{"formula": "tetragonal GeS2 (germanium disulfide)", "sg": "P42/nmc, tetragonal", "observed": "GeS2 (amorphous): optical gap = 3.2 eV (298 K, approximate)", "xc": "HSE06+D3", "computed bandgap [eV]": 2.39}
{"formula": "orthorhombic NbRu2Al6", "sg": "Fmmm, orthorhombic", "xc": "MACE-MPA-0 (machine-learned potential)", "cell volume per atom [Å^3/atom]": 14.6}
{"formula": "monoclinic Ti2HfMoC4", "sg": "C2/m, monoclinic", "case": "+0.75% biaxial strain in the (001) plane", "xc": "CHGNet 0.3.0 (machine-learned potential)", "energy relative to the unstrained structure [meV/atom]": 1.499, "mean in-plane stress σ_∥ (positive = tensile) [GPa]": 2.922}
{"formula": "rhombohedral PdCu2Zn2", "sg": "R-3m, rhombohedral", "xc": "PET-OMat-S (machine-learned potential)", "elastic tensor component C44 [GPa]": 32.05, "isotropic Poisson ratio (VRH)": 0.385, "longitudinal wave speed c_L in a polycrystal [km s⁻¹]": 4.296, "polycrystalline shear wave velocity [km s⁻¹]": 1.857, "Debye temperature derived from elastic moduli [K]": 262.7}